Simulation summary

Within DFT-LDA, SnLi2Na2O4 (space group C2/m, monoclinic) (-1.5% axial strain in the [100] direction) is found to have a computed direct gap Eg,dir of 2.208 eV.